formula	symmetry	case	method	median ħω of optical transitions [eV]
tetragonal strontium aluminum tantalate (Sr2AlTaO6)	P4/mmm, tetragonal	P4/mmm atomic arrangement with 33% mixed pairs	DD-RSH-CAM	12.05
AgH2OCl	Pmma	-	DFT (r2SCAN)	9.255